DFT results

Crystal, Method, Remark, n-type Schottky barrier [eV], p-type Schottky barrier [eV]
R-3c Zr3O(11-23) on F-43m InP(110), r2SCAN+rVV10 with HSE06 band edges, this method failed a lab check: a barrier's change between two metals on one substrate, 0.574, 0.808